Compound & Space group & Case & Theory & Remark & log₁₀ c_eq (dissolved He atoms per host atom, T = 100 °C) & log₁₀ c_eq (dissolved He atoms per host atom, T = 400 °C) & log₁₀ c_eq (dissolved He atoms per host atom, T = 800 °C) \\
\hline
Ir (iridium) & Fm-3m & interstitial He, under 1 bar of He, if no compound forms & r²SCAN & not checked against measurements & -95.7 & -55.3 & -36.5 \\